Computed values

At the PBEsol level, ScPd2Ga4 (space group R-3m) (uniaxial strain ε = -1% along [11-20]) shows an atomic volume of 16.3 Å³/atom. At the SevenNet-l3i5 (machine-learned potential) level, Ir3PdCu2 (space group P4mm) shows an atomic volume of 14.0 Å³/atom.